Simulation summary

a-InGaZnO4 obtained at a quenching rate of 3 K ps⁻¹, Ga atom (bonded to 4 O; 3.52 Å from the defect) at an O vacancy (charge +2; the missing O was bonded to 1 In, 1 Ga and 2 Zn; nearest metals Zn at 2.2 Å, In at 2.5 Å, Ga at 2.7 Å, Zn at 3.0 Å and In at 3.5 Å)
functional: DFT (r2SCAN)
remark: not checked against measurements; a learned potential made the glass; includes a lasting rearrangement of the glass; without the cell's charged background, about 0.2 eV higher per unit of positive charge; with the core hole its sign may differ
initial-state Ga 1s binding-energy shift (relative to its element's mean in the defect-free film): -0.17 eV
initial-state Ga 1s binding-energy shift (relative to the same atom without the defect): 0.11 eV